Within HSE06@PBE, Mg2Cd2Se3Te [Cm] (+1.2% biaxial strain in the (001) plane) is found to have a calculated E$_g$ of 1.75 eV.
Mn$_2$Ag$_4$GaPb [R$\bar{3}$m] was studied in WC, where its calculated E$_g$ equals 0.00 eV.
Within PBEsol+D3(BJ), RbCdI3 [P63mc] is found to have a calculated E$_g$ of 1.85 eV.
high quartz (SiO$_2$) (+2% uniaxial strain along [0001]) was studied in DFT (PBEsol), where its calculated E$_g$ equals 5.50 eV. Experimentally, unstrained SiO2 (phase not stated) has a band gap of 9.0 eV (300 K).
Within r2SCAN meta-GGA, CSi$_7$ [Amm2] (+2.4% biaxial strain in the (100) plane) is found to have a calculated E$_g$ of 0.00 eV.
HfSnO$_4$ [P2$_1$2$_1$2] was studied in HSEsol, where its calculated E$_g$ equals 4.70 eV.
A sheet of ZrAsBr (+2% biaxial strain in its plane) was studied in DFT-LDA, where its calculated E$_g$ equals 1.79 eV.
Pb3ZrSn2O9 [P4mm] (on the lattice of Pb3ZrTi2O9) was studied in HSE06 hybrid DFT, where its calculated E$_g$ equals 3.51 eV.
AgHF$_2$ [R$\bar{3}$m] was studied in HSE06@PBE, where its calculated E$_g$ equals 3.53 eV.
Within WC, InAlAsSb [Pmm2] is found to have a calculated E$_g$ of 0.15 eV.
Within PW91, an atomically thin sheet of Mo$_2$SeS$_3$ (+1.6% uniaxial strain along a shortest lattice vector) is found to have a calculated E$_g$ of 1.67 eV.
Within DFT (PBEsol), Ti$_2$NbMoAl$_{12}$ [Pmmm] (-1.5% biaxial strain in the (100) plane) is found to have a calculated E$_g$ of 0.00 eV.
Within r2SCAN meta-GGA, BaSrZr$_2$O$_6$ [Amm2] (started as Amm2) is found to have a calculated E$_g$ of 3.73 eV.
Mo3WS8 [P-6m2] was studied in DFT-LDA, where its calculated E$_g$ equals 0.69 eV.
Ni$_3$N$_4$ [Fd$\bar{3}$m] was studied in r2SCAN meta-GGA, where its calculated E$_g$ equals 0.00 eV.
SrAl2TiO6 [I-42m] was studied in PBEsol+U, where its calculated E$_g$ equals 1.63 eV.
KLaTi$_2$O$_6$ [P4/mmm] was studied in HSE06 hybrid DFT, where its calculated E$_g$ equals 3.29 eV.
La$_2$CrO$_4$ [I4/mmm] was studied in DFT-LDA, where its calculated E$_g$ equals 0.00 eV.
PbSbO$_3$ [Fm$\bar{3}$m] was studied in HSE06 hybrid DFT, where its calculated E$_g$ equals 0.61 eV.
Fe$_6$CoPt [P4/mmm] (-1% uniaxial strain along [110]) was studied in DFT (PBE), where its calculated E$_g$ equals 0.00 eV.
Within GLLB-SC, TiSnO$_4$ [Pnc2] (-2.4% uniaxial strain along [010], other dimensions held) is found to have a calculated E$_g$ of 5.18 eV.
Within DFT-LDA, RuNi3Ge2Si2 [Pm] is found to have a calculated E$_g$ of 0.00 eV.
CaAl2Si2O8 [P-3c1] was studied in PBEsol0, where its calculated E$_g$ equals 7.13 eV.
fluorite CdF$_2$ [Fm$\bar{3}$m] (+0.8% biaxial strain in the (111) plane) was studied in DFT (PBE), where its calculated E$_g$ equals 2.85 eV. In experiments on unstrained CdF2 (Fm-3m), the band gap is 8.0 eV (approximate).